First-principles data

crystal; space group; theory; electron work function [eV]
monoclinic C₆Ti₅V₄(100) surface; P2₁/m, No. 11; DFT (r2SCAN); 3.83